Simulation summary

Q: What does r2SCAN give for interstitial S in Mo3Si in Pm-3n (another low site, S next to 1 Si and 4 Mo, 1.33 Å from the nearest ideal Si site)?
A: The closest S-Si contact is 2.01 angstrom and the closest S-Mo contact is 2.16 angstrom.